Simulation summary

r2SCAN gives Gd2UHfN4 (space group R3m) (remark: the magnetic order is undecided) a max. atomic moment of 6.93 μB, a volume magnetization μ_0M of 0.00 T, an abs(P(E_F)) of 0.0 % and a min(E_non-FM) − E_FM of -1 meV per magnetic atom.
r²SCAN+U gives CuCoF6 (space group Imma) a max. atomic moment of 3.12 μB, a volume magnetization μ_0M of 0.00 T and a min(E_non-FM) − E_FM of -108 meV per magnetic atom.
r2SCAN predicts that Ca2CuO2F2 (space group I4/mmm) has a max. atomic moment of 0.48 μB, a volume magnetization μ_0M of 0.00 T and a min(E_non-FM) − E_FM of -42 meV per magnetic atom.
r2SCAN gives MnCo2B3 (space group P2_12_12_1) a max. atomic moment of 2.09 μB, a volume magnetization μ_0M of 0.67 T, an abs(P(E_F)) of 27 % and a min(E_non-FM) − E_FM of 11.5 meV per magnetic atom.
r2SCAN predicts that ThMnCo4 (space group P63/mmc) has a max. atomic moment of 3.20 μB, a volume magnetization μ_0M of 1.19 T, an abs(P(E_F)) of 63 % and a min(E_non-FM) − E_FM of 138 meV per magnetic atom.
PBE predicts that vacancy-ordered double perovskite Cs2MoCl6 (space group Fm-3m) has a max. atomic moment of 1.34 μB, a volume magnetization μ_0M of 0.08 T, an abs(P(E_F)) of 100 % and a min(E_non-FM) − E_FM of 19 meV per magnetic atom.
r²SCAN+U predicts that CsMnVO4 (space group P1) has a max. atomic moment of 3.98 μB, a volume magnetization μ_0M of 0.00 T and a min(E_non-FM) − E_FM of -6 meV per magnetic atom.
r2SCAN gives GdYH3 (space group Fd-3m) (remark: the magnetic order is undecided) a max. atomic moment of 6.96 μB, a volume magnetization μ_0M of 0.00 T, an abs(P(E_F)) of 0.0 % and a min(E_non-FM) − E_FM of -2 meV per magnetic atom.
r2SCAN gives USi (space group Pnma) a max. atomic moment of 2.56 μB, a volume magnetization μ_0M of 0.90 T, an abs(P(E_F)) of 45 % and a min(E_non-FM) − E_FM of 12 meV per magnetic atom.
r2SCAN predicts that VPtSi (space group Pnma) has a max. atomic moment of 1.94 μB, a volume magnetization μ_0M of 0.00 T and a min(E_non-FM) − E_FM of -196.5 meV per magnetic atom.
r2SCAN gives Na6AgCl8 (space group I4/mmm) a max. atomic moment of 0.40 μB, a volume magnetization μ_0M of 0.00 T and a min(E_non-FM) − E_FM of -1.4 meV per magnetic atom.
r²SCAN+rVV10 gives La2MnGaO6 (space group P2_1/c) a max. atomic moment of 3.22 μB, a volume magnetization μ_0M of 0.00 T and a min(E_non-FM) − E_FM of -1 meV per magnetic atom.